Simulation summary

Crystal & Case & Theory & Remark & Log10 of the Eyring rate per bond in s⁻¹ (80 °C, 1 mol/L of etchant) \\
\hline
Si-Si bond cleavage in SiH(OH)$_2$-SiH$_3$ (a cluster model of silicon) by NH$_2$O⁻ in aqueous solution & associative pathway, 3 additional explicit waters, etchant concentration 1 mol/L & r²SCAN-D4/SMD//B3LYP-D4 & this method missed its lab check; the change with temperature is unreliable & 6.7 \\